DFT results

crystal; space group; system; functional; excess relaxation volume of the pair over the two separated defects combined [Å3]; maximum displacement d_max of the host atoms [Å]; Bader charge on Zr [e]; shortest Zr-Cu interatomic distance [Å]; Zr off-site displacement [Å]; Bader charge on O [e]
Cu; Fm-3m; Zr_Cu-O_i pair, supercell of 108 sites, pair distance 4.14 Å, 1 shared host neighbour, O with 6 neighbouring Cu; r2SCAN meta-GGA; 0.3; 0.24; 1.51; 2.58; 0.04; -1.15